DFT results

- Si3N4 on Si(001), model's 39 Si atoms bonded to four N in the amorphous Si3N4 in a stack: PBEsol on HSE06 geometries (remark: atoms' shifts narrowly missed their lab check; one small model of the interface; the frozen core made Si's shifts 12% too large in test molecules; includes this model's interface dipole) mean initial-state Si 2p binding energy shift relative to the average in the Si interior 1.10 eV, minimum initial-state Si 2p core-level shift relative to the mean line inside the Si 0.33 eV, Si 2p ΔBE_max (initial state, vs. Si-interior mean) 1.65 eV
- YAgPb [P-62m], after r2SCAN structural relaxation: HSE06 a-axis ρ₀λ figure of merit in the constant-mean-free-path approximation 177 ×10⁻¹⁶ Ω m², (ρ₀λ)_c, constant mean free path 74.2 ×10⁻¹⁶ Ω m², ρ_0λ from the directionally averaged conductivity in the constant-mean-free-path approximation 121 ×10⁻¹⁶ Ω m²
- wurtzite ZnO, Pt dopant on a Zn site, charge +1, spin 1/2, about Cs symmetry, nucleus: O with 3 Zn at 1.96 to 1.98 Å and 1 Pt at 2.21 Å, 2.21 Å from the atom with the most spin: r2SCAN on HSE06 geometries (remark: in a test radical the isotropic part was over 25% off the all-electron value) ¹⁷O isotropic hyperfine coupling constant -121 MHz, uniaxial hyperfine constant b of the oxygen-17 nucleus (A∥ = a + 2b) -37.9 MHz
- vacant O site near the boundary between Al2O3 and GaN(0001), 0.8 Å into the amorphous Al2O3 from interface 1, the Ga face, (0001), of GaN against Al2O3, total charge +1, reaction: H in the O vacancy → the vacancy + H on a nearby anion: HISS + transition-state theory with a kT/h prefactor (remark: one path at one site in one model; the products have a lower arrangement; not checked against measurements) log10 k_r (s⁻¹, ZPE-corrected, T = 125 °C) 4.8, log10 k_r (s⁻¹, ZPE-corrected, T = 400 °C) 8.4